Simulation summary

crystal	symmetry	functional	remark	mean electron mass [electron masses]
CsRbTeF4Br2	I-4m2	r2SCAN meta-GGA	doubtful	0.69
LaTlS$_2$	R$\bar{3}$m, no. 166	WC	-	0.92
AlInSSe$_2$	Cc, no. 9	BEEF-vdW	-	0.25
chalcopyrite BeGeN$_2$	-	DFT-LDA	doubtful	0.37
CsGeO$_6$I	P312, no. 149	LAK	-	0.55
TlScCl$_2$F$_4$	C2/m, no. 12	r2SCAN meta-GGA	doubtful	1.00
BaSrCdMoO$_6$	F$\bar{4}$3m, no. 216	LDA+U	-	1.94
MoSnS$_4$	I$\bar{4}$, no. 82	r2SCAN meta-GGA	doubtful: the gap is so narrow that the bands may be inverted	0.33